Computed values

In₂BNAs₂ [No. 8] by DFT (PBEsol) -> lowest optical phonon at the zone centre (negative if imaginary) 52.11 cm⁻¹
RaSnCl6 [R-3] by HSE06+BSE -> binding energy of the lowest direct exciton 1.404 eV, energy of the lowest bright exciton 3.047 eV, refractive index at 589 nm with excitons 1.995
Mo2Si [I4/mcm] by optPBE-vdW -> formation energy -0.23 eV per atom
HfPtS₂Se₂ [No. 164] by DFT-LDA -> formation energy -1.04 eV per atom
BaAgO₂ [No. 123] by MACE-MPA-0 (machine-learned potential) (remark: without LO-TO splitting) -> highest zone-center phonon 408 cm⁻¹
L12 TiCo₃ [No. 221], (110) in-plane biaxial strain of +2.4%, no out-of-plane cell relaxation by MS-B86bl (remark: doubtful) -> magnetic moment 0.71 μB per atom
In₅PAs₂Sb₂ [No. 12] by PET-OMat-S (machine-learned potential) -> volume 25.4 Å³ per atom
Be2Cd2SeTe3 [Fmm2] by DFT (PBEsol) -> transverse speed of sound in a polycrystal 2.037 km/s, elastic Debye temperature 228.3 K